Computed values

interstitial H near the interface of SiO2 on the polar faces of 4H-SiC, 3.1 Å into the amorphous SiO2 from interface 2, the C face, (000-1), of 4H-SiC against SiO2, bonded to 1 O at charge +1, bonded to 1 O at charge -1 by HISS (remark: one site in one model; its rebonding leaves an atom further out short of a bond; the H stays a proton, with its electrons on the stack's own atoms; the same calculation in HSE06 missed its lab check) -> effective correlation energy U for defect charge q = 0 2.09 eV